| Compound | System | Method | Result |
|---|---|---|---|
| indium–tantalum neutral-atom pair in isolation | lowest electronic state found | scalar-relativistic r2SCAN | splitting between the two lowest-energy electron configurations found (R = 1.5 Å) 0.37 eV; splitting between the two lowest-energy electron configurations found (R = 1.6 Å) 0.02 eV; splitting between the two lowest-energy electron configurations found (R = 1.8 Å) 0.31 eV; splitting between the two lowest-energy electron configurations found (R = 2 Å) 0.10 eV; splitting between the two lowest-energy electron configurations found (R = 2.2 Å) 0.25 eV; splitting between the two lowest-energy electron configurations found (R = 2.4 Å) 0.06 eV |
| chromium–tantalum neutral-atom pair in isolation | lowest electronic state found | scalar-relativistic r2SCAN | splitting between the two lowest-energy electron configurations found (R = 0.7 Å) 0.56 eV; splitting between the two lowest-energy electron configurations found (R = 1.5 Å) 0.62 eV; splitting between the two lowest-energy electron configurations found (R = 1.8 Å) 0.21 eV; splitting between the two lowest-energy electron configurations found (R = 2 Å) 0.55 eV |
| pair of neutral Ca atoms in vacuum | lowest electronic state found | scalar-relativistic r2SCAN | splitting between the two lowest-energy electron configurations found (R = 1.2 Å) 0.05 eV; splitting between the two lowest-energy electron configurations found (R = 1.3 Å) 0.23 eV; splitting between the two lowest-energy electron configurations found (R = 1.4 Å) 0.33 eV; splitting between the two lowest-energy electron configurations found (R = 1.5 Å) 0.38 eV; splitting between the two lowest-energy electron configurations found (R = 1.6 Å) 0.43 eV; splitting between the two lowest-energy electron configurations found (R = 1.8 Å) 0.63 eV |
| pair of neutral Ti atoms in vacuum | lowest electronic state found | scalar-relativistic r2SCAN | splitting between the two lowest-energy electron configurations found (R = 1.6 Å) 0.12 eV; splitting between the two lowest-energy electron configurations found (R = 1.8 Å) 0.47 eV |